{"formula": "SrCa12Zn6", "sg": "Im-3", "xc": "r2SCAN", "CIELAB lightness": 87, "a* (CIELAB colour)": 1, "CIE b*": 0.00, "chroma C*": 2}
{"formula": "Cu2Pd3Sr3", "sg": "Cmcm", "xc": "r2SCAN", "CIELAB lightness": 73, "a* (CIELAB colour)": 2, "CIE b*": 4, "chroma C*": 4}
{"formula": "Sc4GaCBi", "sg": "Cmcm", "xc": "r2SCAN", "CIELAB lightness": 71, "a* (CIELAB colour)": 3, "CIE b*": -3, "chroma C*": 4}
{"formula": "BiP5", "sg": "P21/m", "xc": "r2SCAN", "CIELAB lightness": 76, "a* (CIELAB colour)": 1, "CIE b*": 2, "chroma C*": 2}